Simulation summary

With transition-state theory on HSE06-D3(BJ)//r²SCAN+rVV10, we obtain for WCl5 adsorbed on a full inhibitor layer of acetic acid (bound by AcOH + OH* → C2H3O2* + H2O; 3.4 per nm²) on a-SiO2 with a surface OH coverage of 4.1 per nm² (1.45 nm² periodic slab model) (remark: not checked against measurements; one patch of a glass that a learned potential made; the slab has a lower form; with estimated vibrations) an Arrhenius Ea for molecular desorption at 400 °C of 1.20 eV, a log10 of the first-order rate constant for molecular desorption in s⁻¹ at 250 °C of 5.7, a log10 of the first-order rate constant for molecular desorption in s⁻¹ at 400 °C of 8.3 and a log10 of the first-order rate constant for molecular desorption in s⁻¹ at 550 °C of 9.9.